Within HSE06@PBE, HfS₄Zr (P-3m1) (-4.5% strain along the [1-100] axis, no transverse cell relaxation) is found to have a calculated energy band gap of 1.29 eV. Within PBEsol, Hf₂O₁₀Zr₃ (I4/mmm) (under biaxial strain of +2.4% in the (001) plane) is found to have a harmonic mean of the directional hole effective masses of 0.697 m₀, an energy difference ΔE with respect to the unstrained lattice of 22.64 meV per atom and an average in-plane stress (σxx + σyy)/2 (tensile > 0) of 13.99 GPa. Within AM05, CaPPb (P-6m2) is found to have an atomic volume of 26.2 Å³ per atom. Within PBE, NNi₃Ru (C2/m) is found to have a D_calc of 8.937 g/cm^3, a nearest-neighbor distance averaged over all atoms of 1.907 Å, an a-axis lattice constant of 8.551 Å, a b-axis length of 5.924 Å, a c lattice constant of 4.282 Å and a β (conventional cell) of 93.95 degrees. Within HSE06, a two-dimensional crystal of PtSe₂ is found to have a calculated direct gap Eg,dir of 2.261 eV. Within GFN1-xTB (tight binding), 4H-Ag (P6₃/mmc) is found to have a compression modulus of 112 GPa. Measurements on Ag (Fm-3m) find a bulk modulus of 103.6 GPa (single crystal, from (C11+2C12)/3, ultrasonic). Cu₂FeGeSe₄ (I-42m) was studied in r²SCAN+rVV10 (remark: doubtful: it includes the strain energy of another functional's geometry), where its formation energy per atom equals -0.31 eV per atom. Al4SbPS3 (P-6m2) was studied in PBE, where its atomic volume equals 21.1 Å³ per atom. BrFLiRb (R3m) was studied in PBEsol, where its D_calc equals 3.610 g/cm^3, its nearest-neighbor distance averaged over all atoms equals 2.628 Å, its a-axis lattice constant equals 3.928 Å, its c lattice constant equals 19.75 Å and its mean bond length between the F site and its 3 nearest neighbours equals 2.650 Å. S₆Sn₂Ta (P-3m1) was studied in PBE+D3(BJ), where its atomic volume equals 21.1 Å³ per atom. Within PBEsol, Al₄As₃Sb (P-43m) (remark: without LO-TO splitting) is found to have an ω_max(Γ) of 387 cm⁻¹. Within rev-vdW-DF2, Ge₂SSe₃Sn₂ (Pm) (under biaxial strain of +2.4% in the (001) plane) is found to have an a-axis lattice constant of 4.570 Å, a b-axis length of 4.080 Å, a c lattice constant of 11.01 Å, a D_calc of 5.270 g/cm^3, a nearest-neighbor distance averaged over all atoms of 2.642 Å and a minimum first-shell distance around S of 2.418 Å.